WSe2 (tungsten diselenide), two-dimensional crystal
functional: LDA
electron affinity: 3.68 eV

Ga2TeSe, two-dimensional crystal, bilayer, 0° twist, Se atop Te
functional: PBE+D3
remark: doubtful
electron affinity: 3.61 eV

WS2 (tungsten disulphide), two-dimensional crystal
functional: r²SCAN+rVV10
electron affinity: 3.83 eV

InGaSSe, two-dimensional crystal
functional: HSE06@PBE
remark: doubtful
electron affinity: 3.69 eV

PbI2 (lead diiodide), two-dimensional crystal, 2L, θ = 180°, I aligned over a deeper I atom
functional: PBE+D3(BJ)
electron affinity: 3.80 eV

ZrS2 (zirconium(IV) sulfide), two-dimensional crystal, 180°-twisted bilayer, S-on-S stacking
functional: LDA
electron affinity: 5.69 eV

PtS2 (platinum(IV) sulfide), two-dimensional crystal, 2L, parallel orientation, S eclipsing S
functional: r2SCAN
electron affinity: 4.78 eV

SnSe2 (tin(IV) selenide), two-dimensional crystal, bilayer, 0° twist, Se atop Sn
functional: PBE+D3(BJ)
electron affinity: 5.45 eV

Bi2Te3, sheet, two layers, parallel, Te over Te
functional: HSEsol
electron affinity: 4.36 eV

Sb2SeTe2, two-dimensional crystal, bilayer, 0° twist, Te atop Sb
functional: HSE06@PBE
remark: doubtful
electron affinity: 4.71 eV

InGaS2, sheet, two layers, turned 180°, S over S
functional: HSE06+D3(BJ)
remark: doubtful
electron affinity: 3.88 eV

GeC (germanium carbide), two-dimensional crystal, two monolayers stacked with a 180° twist, carbon over hollow sites
functional: HSE06
electron affinity: 3.55 eV